{"compound": "Ba2Nb2O7", "space_group": "C2/m", "system": "holes", "method": "r2SCAN+SOC", "thermopower S with 1e+18 carriers/cm³ at room temperature [μV K⁻¹]": 689, "thermopower S with 1e+19 carriers/cm³ at room temperature [μV K⁻¹]": 491, "thermopower S with 1e+20 carriers/cm³ at room temperature [μV K⁻¹]": 295, "thermopower S with 1e+21 carriers/cm³ at room temperature [μV K⁻¹]": 114}
{"compound": "sodium triphosphate", "space_group": "C2/c", "system": "electron transport", "method": "HSE06+SOC", "thermopower S with 1e+18 carriers/cm³ at room temperature [μV K⁻¹]": -407, "thermopower S with 1e+19 carriers/cm³ at room temperature [μV K⁻¹]": -216, "thermopower S with 1e+20 carriers/cm³ at room temperature [μV K⁻¹]": -70}
{"compound": "Hf₂ZnSrN₄", "space_group": "Cmcm", "system": "electron transport", "method": "r2SCAN+SOC", "remark": "The undoped crystal's own electrons and holes change the coefficient by 10 μV/K or more up to 10¹⁸ per cm³ at 900 K, and the second set's often at heavier doping and lower temperature too. Those values hang on the gap, and on giving electrons and holes the same relaxation time. r2SCAN usually makes a gap too narrow. HSE06 gives these bands a gap of 1.57 eV", "thermopower S with 1e+18 carriers/cm³ at room temperature [μV K⁻¹]": -447, "thermopower S with 1e+19 carriers/cm³ at room temperature [μV K⁻¹]": -253, "thermopower S with 1e+20 carriers/cm³ at room temperature [μV K⁻¹]": -92, "thermopower S with 1e+21 carriers/cm³ at room temperature [μV K⁻¹]": -25}
{"compound": "Ag₂Ba₃S₄", "space_group": "C2/m", "system": "electron transport", "method": "HSE06+SOC", "thermopower S with 1e+18 carriers/cm³ at room temperature [μV K⁻¹]": -360, "thermopower S with 1e+19 carriers/cm³ at room temperature [μV K⁻¹]": -180, "thermopower S with 1e+20 carriers/cm³ at room temperature [μV K⁻¹]": -98, "thermopower S with 1e+21 carriers/cm³ at room temperature [μV K⁻¹]": -20}
{"compound": "zinc borate phosphate", "space_group": "Cm", "system": "holes", "method": "HSE06+SOC", "thermopower S with 1e+18 carriers/cm³ at room temperature [μV K⁻¹]": 676, "thermopower S with 1e+19 carriers/cm³ at room temperature [μV K⁻¹]": 478, "thermopower S with 1e+20 carriers/cm³ at room temperature [μV K⁻¹]": 284, "thermopower S with 1e+21 carriers/cm³ at room temperature [μV K⁻¹]": 108}
{"compound": "HfSi₂O₆", "space_group": "C2/c", "system": "electron transport", "method": "r2SCAN+SOC", "remark": "The electrons are so heavy that they may hop rather than move in bands, which the calculation assumes", "thermopower S with 1e+18 carriers/cm³ at room temperature [μV K⁻¹]": -760, "thermopower S with 1e+19 carriers/cm³ at room temperature [μV K⁻¹]": -562, "thermopower S with 1e+20 carriers/cm³ at room temperature [μV K⁻¹]": -364, "thermopower S with 1e+21 carriers/cm³ at room temperature [μV K⁻¹]": -167}
{"compound": "BaYS2F", "space_group": "P4/mmm", "system": "holes", "method": "HSE06+SOC", "thermopower S with 1e+18 carriers/cm³ at room temperature [μV K⁻¹]": 460, "thermopower S with 1e+19 carriers/cm³ at room temperature [μV K⁻¹]": 267, "thermopower S with 1e+20 carriers/cm³ at room temperature [μV K⁻¹]": 106, "thermopower S with 1e+21 carriers/cm³ at room temperature [μV K⁻¹]": 45}
{"compound": "SnCdCu₂Te₂S₂", "space_group": "Fmm2", "system": "holes", "method": "r2SCAN+SOC", "remark": "The undoped crystal's own electrons and holes change the coefficient by 10 μV/K or more up to 10¹⁹ per cm³ at 300 K, up to 10²⁰ at 600 K and up to 10²⁰ at 900 K, and the second set's often at heavier doping and lower temperature too. Those values, of which some even have their sign reversed, hang on the gap, and on giving electrons and holes the same relaxation time. r2SCAN usually makes a gap too narrow. HSE06 gives these bands a gap of 0.53 eV", "thermopower S with 1e+18 carriers/cm³ at room temperature [μV K⁻¹]": -27, "thermopower S with 1e+19 carriers/cm³ at room temperature [μV K⁻¹]": 206, "thermopower S with 1e+20 carriers/cm³ at room temperature [μV K⁻¹]": 120, "thermopower S with 1e+21 carriers/cm³ at room temperature [μV K⁻¹]": 64}
{"compound": "AgLa₂P₂O", "space_group": "C2/m", "system": "electron transport", "method": "r2SCAN+SOC", "remark": "The undoped crystal's own electrons and holes change the coefficient by 10 μV/K or more up to 10¹⁹ per cm³ at 600 K and up to 10²⁰ at 900 K, and the second set's often at heavier doping and lower temperature too. Those values, of which some even have their sign reversed, hang on the gap, and on giving electrons and holes the same relaxation time. r2SCAN usually makes a gap too narrow. HSE06 gives these bands a gap of 0.57 eV", "thermopower S with 1e+18 carriers/cm³ at room temperature [μV K⁻¹]": -473, "thermopower S with 1e+19 carriers/cm³ at room temperature [μV K⁻¹]": -280, "thermopower S with 1e+20 carriers/cm³ at room temperature [μV K⁻¹]": -112, "thermopower S with 1e+21 carriers/cm³ at room temperature [μV K⁻¹]": -26}
{"compound": "BaP₁₀", "space_group": "Cmc2₁", "system": "electron transport", "method": "r2SCAN+SOC", "thermopower S with 1e+18 carriers/cm³ at room temperature [μV K⁻¹]": -649, "thermopower S with 1e+19 carriers/cm³ at room temperature [μV K⁻¹]": -451, "thermopower S with 1e+20 carriers/cm³ at room temperature [μV K⁻¹]": -258, "thermopower S with 1e+21 carriers/cm³ at room temperature [μV K⁻¹]": -89}
{"compound": "spinel titanium disulphide", "system": "electron transport", "method": "HSE06+SOC", "thermopower S with 1e+18 carriers/cm³ at room temperature [μV K⁻¹]": -384, "thermopower S with 1e+19 carriers/cm³ at room temperature [μV K⁻¹]": -205, "thermopower S with 1e+20 carriers/cm³ at room temperature [μV K⁻¹]": -66, "thermopower S with 1e+21 carriers/cm³ at room temperature [μV K⁻¹]": -27}
{"compound": "barium hexathiodiphosphate(IV)", "space_group": "P2₁/c", "system": "holes", "method": "r2SCAN+SOC", "thermopower S with 1e+18 carriers/cm³ at room temperature [μV K⁻¹]": 670, "thermopower S with 1e+19 carriers/cm³ at room temperature [μV K⁻¹]": 472, "thermopower S with 1e+20 carriers/cm³ at room temperature [μV K⁻¹]": 282, "thermopower S with 1e+21 carriers/cm³ at room temperature [μV K⁻¹]": 121}
{"compound": "Ni₄Zr₃Ge₄", "space_group": "Immm", "system": "holes", "method": "HSE06+SOC", "thermopower S with 1e+18 carriers/cm³ at room temperature [μV K⁻¹]": 10, "thermopower S with 1e+19 carriers/cm³ at room temperature [μV K⁻¹]": 10, "thermopower S with 1e+20 carriers/cm³ at room temperature [μV K⁻¹]": 11, "thermopower S with 1e+21 carriers/cm³ at room temperature [μV K⁻¹]": 20}
{"compound": "ThNCl", "space_group": "P4/nmm", "system": "electrons", "method": "r2SCAN+SOC", "thermopower S with 1e+18 carriers/cm³ at room temperature [μV K⁻¹]": -450, "thermopower S with 1e+19 carriers/cm³ at room temperature [μV K⁻¹]": -257, "thermopower S with 1e+20 carriers/cm³ at room temperature [μV K⁻¹]": -94, "thermopower S with 1e+21 carriers/cm³ at room temperature [μV K⁻¹]": -22}
{"compound": "SnMgTm", "space_group": "I4/mmm", "system": "holes", "method": "HSE06", "thermopower S with 1e+18 carriers/cm³ at room temperature [μV K⁻¹]": 1, "thermopower S with 1e+19 carriers/cm³ at room temperature [μV K⁻¹]": 1, "thermopower S with 1e+20 carriers/cm³ at room temperature [μV K⁻¹]": 1, "thermopower S with 1e+21 carriers/cm³ at room temperature [μV K⁻¹]": 0}
{"compound": "Sr₇HfB₆O₁₈", "space_group": "R-3", "system": "holes", "method": "r2SCAN+SOC", "remark": "The holes are so heavy that they may hop rather than move in bands, which the calculation assumes", "thermopower S with 1e+18 carriers/cm³ at room temperature [μV K⁻¹]": 765, "thermopower S with 1e+19 carriers/cm³ at room temperature [μV K⁻¹]": 567, "thermopower S with 1e+20 carriers/cm³ at room temperature [μV K⁻¹]": 368, "thermopower S with 1e+21 carriers/cm³ at room temperature [μV K⁻¹]": 164}
{"compound": "ordered Sn₀.₇₅Ge₀.₂₅O₂", "space_group": "Immm", "system": "holes", "method": "r2SCAN+SOC", "thermopower S with 1e+18 carriers/cm³ at room temperature [μV K⁻¹]": 544, "thermopower S with 1e+19 carriers/cm³ at room temperature [μV K⁻¹]": 347, "thermopower S with 1e+20 carriers/cm³ at room temperature [μV K⁻¹]": 164, "thermopower S with 1e+21 carriers/cm³ at room temperature [μV K⁻¹]": 50}
{"compound": "Zr₃Ba₂O₈", "space_group": "C2/m", "system": "holes", "method": "HSE06+SOC", "thermopower S with 1e+18 carriers/cm³ at room temperature [μV K⁻¹]": 749, "thermopower S with 1e+19 carriers/cm³ at room temperature [μV K⁻¹]": 551, "thermopower S with 1e+20 carriers/cm³ at room temperature [μV K⁻¹]": 354, "thermopower S with 1e+21 carriers/cm³ at room temperature [μV K⁻¹]": 168}
{"compound": "RbLiZn2O3", "space_group": "P42/mnm", "system": "electrons", "method": "HSE06+SOC", "thermopower S with 1e+18 carriers/cm³ at room temperature [μV K⁻¹]": -356, "thermopower S with 1e+19 carriers/cm³ at room temperature [μV K⁻¹]": -171, "thermopower S with 1e+20 carriers/cm³ at room temperature [μV K⁻¹]": -48}
{"compound": "LuTlS₂", "space_group": "R-3m", "system": "electron transport", "method": "HSE06+SOC", "thermopower S with 1e+18 carriers/cm³ at room temperature [μV K⁻¹]": -559, "thermopower S with 1e+19 carriers/cm³ at room temperature [μV K⁻¹]": -362, "thermopower S with 1e+20 carriers/cm³ at room temperature [μV K⁻¹]": -174, "thermopower S with 1e+21 carriers/cm³ at room temperature [μV K⁻¹]": -48}
{"compound": "IrScF₆", "space_group": "R-3", "system": "holes", "method": "r2SCAN+SOC", "remark": "The holes are so heavy that they may hop rather than move in bands, which the calculation assumes", "thermopower S with 1e+18 carriers/cm³ at room temperature [μV K⁻¹]": 752, "thermopower S with 1e+19 carriers/cm³ at room temperature [μV K⁻¹]": 553, "thermopower S with 1e+20 carriers/cm³ at room temperature [μV K⁻¹]": 358, "thermopower S with 1e+21 carriers/cm³ at room temperature [μV K⁻¹]": 178}
{"compound": "SrScO₅As", "space_group": "C2/c", "system": "electron transport", "method": "r2SCAN+SOC", "thermopower S with 1e+18 carriers/cm³ at room temperature [μV K⁻¹]": -408, "thermopower S with 1e+19 carriers/cm³ at room temperature [μV K⁻¹]": -217, "thermopower S with 1e+20 carriers/cm³ at room temperature [μV K⁻¹]": -71}
{"compound": "BiMgO₅As", "space_group": "P-1", "system": "electron transport", "method": "r2SCAN+SOC", "thermopower S with 1e+18 carriers/cm³ at room temperature [μV K⁻¹]": -626, "thermopower S with 1e+19 carriers/cm³ at room temperature [μV K⁻¹]": -428, "thermopower S with 1e+20 carriers/cm³ at room temperature [μV K⁻¹]": -239, "thermopower S with 1e+21 carriers/cm³ at room temperature [μV K⁻¹]": -86}
{"compound": "clinosafflorite (cobalt diarsenide)", "system": "electron transport", "method": "r2SCAN+SOC", "remark": "The undoped crystal's own electrons and holes change the coefficient by 10 μV/K or more up to 10¹⁸ per cm³ at 300 K, up to 10²⁰ at 600 K and up to 10²⁰ at 900 K, and the second set's often at heavier doping and lower temperature too. Those values hang on the gap, and on giving electrons and holes the same relaxation time. r2SCAN usually makes a gap too narrow. HSE06 gives these bands a gap of 0.28 eV", "thermopower S with 1e+18 carriers/cm³ at room temperature [μV K⁻¹]": -395, "thermopower S with 1e+19 carriers/cm³ at room temperature [μV K⁻¹]": -440, "thermopower S with 1e+20 carriers/cm³ at room temperature [μV K⁻¹]": -262, "thermopower S with 1e+21 carriers/cm³ at room temperature [μV K⁻¹]": -114}